Simulation summary

crystal & system & method & remark & result \\
\hline
NiCl2 adsorbed on Ni/Si-terminated NiSi(010) (axes b < a < c) & - & r2SCAN+rVV10//rev-vdW-DF2 & the same calculation in rev-vdW-DF2 missed its lab check; some starts fell apart, so it may be short-lived & adsorption energy (negative if bound) -3.72 eV; formation energy (against Ni(s), HCl(g) and H2(g)) -2.65 eV \\
AlCl3/NiAl(110) adsorption system (Al/Ni-terminated, precovered with 22.4 Ni atoms nm⁻²) & 0.94 nm² surface supercell & RPBE//rev-vdW-DF2 & the same calculation in rev-vdW-DF2 missed its lab check on clean surfaces; the surface itself rearranges; the program warned about an electronic state; the layer rearranges into a higher form than its reference, and a lower one may exist & adsorption energy (negative if bound) -2.10 eV; change in adsorption energy from the clean surface (positive if weaker) -1.32 eV \\